Crystal; Space group; Functional; Remark; ΔE_mix vs. Fm-3m CsF and Fm-3m CsCl [meV atom⁻¹]
tetragonal Cs2ClF; No. 123; WC; doubtful: it includes the strain energy of another functional's geometry; 88.45